Simulation summary

At the r2SCAN meta-GGA level, a cubic KTlCl2(110) slab in #225 (10.6 Å film) shows a surface energy γ of 0.2 J/m². According to MEAM (force field), the (100) surface of Pt7Ni4 in P-1 (13.6 Å film) has a surface energy γ of 2.1 J/m². At the HSE06 hybrid DFT level, a tetragonal La4YAu5(110) slab in #123 (7.8 Å film) (remark: doubtful: it includes the strain energy of another functional's geometry) shows a surface energy γ of 0.8 J/m². According to r2SCAN meta-GGA, a trigonal MgLaNi2Si2(11-20) slab in #164 (8.2 Å film) has a surface energy γ of 1.4 J/m². At the HISS+SOC level, a hexagonal Ti2RuAl3(10-10) slab in #194 (4.4 Å film) (remark: doubtful: it includes the strain energy of another functional's geometry) shows a surface energy γ of 1.8 J/m². At the DFT-LDA level, a tetragonal GaAl4N5(100) slab in #82 (3.5 Å film) (remark: doubtful: it includes the strain energy of another functional's geometry) shows a surface energy γ of 3.7 J/m². At the PET-MAD-S 1.6 (machine-learned potential) level, a rhombohedral MgHg3S3Se(11-20) slab in #160 (4.2 Å film) shows a surface energy γ of 0.3 J/m². At the r²SCAN+D3(BJ)-ATM level, a monoclinic V8AlGe2(001) slab in #12 (11.2 Å film) (remark: doubtful: it includes the strain energy of another functional's geometry) shows a surface energy γ of 2.5 J/m².